formula  space group  system  measured  method  calculated band gap [eV]
titanium nitride(110)  -  4.5 Å film  bulk TiN (rock-salt (B1), Fm-3m): band gap 0 eV (a metal, no gap)  r2SCAN  0.0
GeZrO₄(100)  Cmmm, no. 65  9.8 Å film  -  r2SCAN  1.1